Calculated properties

Formula & Space group & Case & Method & Result \\
\hline
CeAgSe2 & I41md & (100) surface & r2SCAN & surface energy 0.32 J/m² \\
TaCu$_{2}$O$_{4}$ & No. 14 & - & r2SCAN & volume 13.6 Å³ per atom \\